DFT results

According to r²SCAN+U, CoSr₂SbO₆ in P2₁/c has a density of 6.06 g/cm³. According to r²SCAN+U, SnFeF₆ in C2/m has a density of 3.82 g/cm³. According to r²SCAN+rVV10, VAgBaS₄ in P2₁/m has a density of 4.26 g/cm³. At the r2SCAN level, Ca8Ag2Sn in C2/m (remark: elastically unstable) shows a density of 3.00 g/cm³. According to r2SCAN, Al₃AgCu₄La₂ in P-4m2 has a density of 6.30 g/cm³. According to r²SCAN+U, CoAg₃F₆ in Immm has a density of 5.89 g/cm³. At the r2SCAN level, AgGeNbO₅ in C2/c shows a density of 5.59 g/cm³. At the r2SCAN level, Y2ScAg6 in C2/m (remark: elastically unstable) shows a density of 7.77 g/cm³. At the r²SCAN+rVV10 level, Nb₃K₂Br₉ in C2/m (remark: elastically unstable) shows a density of 4.42 g/cm³. At the r2SCAN level, Sn₃RhY in I4mm (remark: elastically unstable) shows a density of 7.48 g/cm³. At the r2SCAN level, PdSc₃C in Imma shows a density of 4.78 g/cm³. At the r2SCAN level, BiSn₄In₂ in Cmmm shows a density of 7.61 g/cm³. At the r2SCAN level, Ag₂La₂Ca in P4/mbm (remark: elastically unstable) shows a density of 5.85 g/cm³. According to r²SCAN+rVV10, In₂LaSb₂ in Cmcm has a density of 6.99 g/cm³. According to r2SCAN, Cr₂TiB₂ in I4/mmm (remark: elastically unstable) has a density of 5.81 g/cm³. According to r²SCAN+rVV10, Pd₃Ta₄S₁₆ in C2/m has a density of 5.77 g/cm³.